At the HSE06 level, interstitial O in amorphous In-Ga-Zn oxide (In:Ga:Zn = 4:2:3) (at a site where it rests at charge 0 as a peroxide ion, with O bonded to Zn at 1.91 Å, Zn at 2.05 Å, and O bonded to In at 2.13 Å, In at 2.28 Å, In at 2.52 Å, Fermi level at the conduction band minimum, against ½O2) (remark: a learned potential made the glass; not checked against measurements, and a related check on crystals missed; one site in one model) shows a formation energy of the defect in the 0 charge state of 0.71 eV and a formation energy of the defect in the -2 charge state of 0.14 eV.